DFT results

Crystal	Space group	Method	Remark	Result	measured
strontium copper telluride (SrCu2Te2)	P-3m1	r²SCAN+rVV10	-	computed dE_g^dir/d ln V -1.45 eV; bulk modulus −V(∂P/∂V) 55.8 GPa	-
thorium triselenide	P2_1/m	r²SCAN+rVV10	-	computed dE_g^dir/d ln V 4.91 eV; bulk modulus −V(∂P/∂V) 28.6 GPa	-
bismuth gallium oxide (Bi3GaO6)	Cmc2_1	r2SCAN	-	computed dE_g^dir/d ln V 2.96 eV; bulk modulus −V(∂P/∂V) 52.5 GPa	-
barium vanadium oxide (BaV13O18)	P1	r²SCAN+U	-	computed dE_g^dir/d ln V 1.33 eV; d ln M/d ln V 0.35; bulk modulus −V(∂P/∂V) 151 GPa	-
Rb2MnCl4	I4/mmm	r²SCAN+U+rVV10	-	computed dE_g^dir/d ln V 1.19 eV; d ln M/d ln V 0.08; bulk modulus −V(∂P/∂V) 25.3 GPa	-
SnGeS2	P2_1/m	r²SCAN+rVV10	-	computed dE_g^dir/d ln V 6.71 eV; bulk modulus −V(∂P/∂V) 27.5 GPa	-
silver fluoride (Ag2F5)	C2/m	r2SCAN	-	computed dE_g^dir/d ln V -1.89 eV; d ln M/d ln V -1.06; bulk modulus −V(∂P/∂V) 28.0 GPa	-
germanium dioxide	I4/m	r2SCAN	-	computed dE_g^dir/d ln V -8.54 eV; bulk modulus −V(∂P/∂V) 142 GPa	GeO2 (rutile, P42/mnm): bulk modulus 258 GPa (K' fixed at 7)
SrAgP3O9	P-1	r2SCAN	-	computed dE_g^dir/d ln V -0.19 eV; bulk modulus −V(∂P/∂V) 54.6 GPa	-
titanium tantalum oxide (TiTaO4)	Pc	r²SCAN+U	-	computed dE_g^dir/d ln V 3.24 eV; d ln M/d ln V 0.14; bulk modulus −V(∂P/∂V) 205 GPa	-
Ag2MnGeTe4	Pmn21	r²SCAN+rVV10	-	computed dE_g^dir/d ln V -1.83 eV; d ln M/d ln V 0.12; bulk modulus −V(∂P/∂V) 44.2 GPa	-
BaMg2Bi2	P-3m1	r²SCAN+rVV10	-	computed dE_g^dir/d ln V -3.87 eV; bulk modulus −V(∂P/∂V) 36.8 GPa	-
InAlSe2	P-1	r²SCAN+rVV10	-	computed dE_g^dir/d ln V 4.90 eV; bulk modulus −V(∂P/∂V) 19.8 GPa	-
Ba2PrSbO6	R-3	r2SCAN	4f levels left out	computed dE_g^dir/d ln V -7.95 eV; bulk modulus −V(∂P/∂V) 132 GPa	-
BiTe2Br4	P-1	r²SCAN+rVV10	-	computed dE_g^dir/d ln V 2.46 eV; bulk modulus −V(∂P/∂V) 16.8 GPa	-
GePS	Pnna	r²SCAN+rVV10	-	computed dE_g^dir/d ln V 1.09 eV; bulk modulus −V(∂P/∂V) 22.6 GPa	-
Ca2CrHfO6	P21/c	r²SCAN+U	-	computed dE_g^dir/d ln V -0.15 eV; d ln M/d ln V 0.44; bulk modulus −V(∂P/∂V) 183 GPa	-
indium aluminum chromium selenide (InAl2CrSe6)	C2/c	r2SCAN	-	computed dE_g^dir/d ln V -2.51 eV; d ln M/d ln V 0.50; bulk modulus −V(∂P/∂V) 63.0 GPa	-
yttrium zirconium sulfide (Y2ZrS5)	Cmcm	r²SCAN+rVV10	-	computed dE_g^dir/d ln V 2.50 eV; bulk modulus −V(∂P/∂V) 59.9 GPa	-
CaLaMgNbO6	Cm	r2SCAN	-	computed dE_g^dir/d ln V -1.82 eV; bulk modulus −V(∂P/∂V) 149 GPa	-
FeSeBr7	Pc	r²SCAN+U+rVV10	-	computed dE_g^dir/d ln V 0.38 eV; d ln M/d ln V 0.03; bulk modulus −V(∂P/∂V) 10.9 GPa	-
zinc thioaluminate	I-42m	r2SCAN	-	computed dE_g^dir/d ln V 2.29 eV; bulk modulus −V(∂P/∂V) 53.0 GPa	-
Pb(N3)Cl	P2_1/m	r2SCAN	-	computed dE_g^dir/d ln V 0.33 eV; bulk modulus −V(∂P/∂V) 44.7 GPa	-
gallium aluminum antimonide (GaAl2Sb3)	Cc	r²SCAN+rVV10	-	computed dE_g^dir/d ln V -2.60 eV; bulk modulus −V(∂P/∂V) 57.0 GPa	-
vanadium molybdenum selenide (V4MoSe10)	R3m	r²SCAN+rVV10	-	computed dE_g^dir/d ln V -1.79 eV; d ln M/d ln V 0.45; bulk modulus −V(∂P/∂V) 34.0 GPa	-
magnesium nickel cobalt oxide (MgNiCo2O6)	P-1	r²SCAN+U	-	computed dE_g^dir/d ln V 2.81 eV; d ln M/d ln V 0.71; bulk modulus −V(∂P/∂V) 98.3 GPa	-
KPrSiS4	P21	r²SCAN+rVV10	4f levels left out	computed dE_g^dir/d ln V 2.85 eV; bulk modulus −V(∂P/∂V) 26.0 GPa	-
Ca3F7	C2/m	r2SCAN	-	computed dE_g^dir/d ln V 3.87 eV; d ln M/d ln V 0.14; bulk modulus −V(∂P/∂V) 55.0 GPa	-
bismuthyl nitrate	Aem2	r²SCAN+rVV10	-	computed dE_g^dir/d ln V 0.09 eV; bulk modulus −V(∂P/∂V) 38.5 GPa	-
Li(N2H4)(BH4)	Cc	r²SCAN+rVV10	-	computed dE_g^dir/d ln V -0.58 eV; bulk modulus −V(∂P/∂V) 16.8 GPa	-
C6H8MnN8O4	Pnnm	r²SCAN+rVV10	-	computed dE_g^dir/d ln V 1.39 eV; d ln M/d ln V 0.01; bulk modulus −V(∂P/∂V) 10.2 GPa	-
CoO	R-3m	r²SCAN+U	-	computed dE_g^dir/d ln V 1.41 eV; d ln M/d ln V 0.12; bulk modulus −V(∂P/∂V) 194 GPa	CoO (rock salt, Fm-3m): bulk modulus 185.1 GPa (single crystal, from stiffness constants)